Computed values

- Y2MnSbO7 [No. 74], (010) slab: DFT (r2SCAN) E_surf 1.0 J/m2
- V5Ga2C3 [No. 166], (0001) slab: DFT (PBEsol) E_surf 2.5 J/m2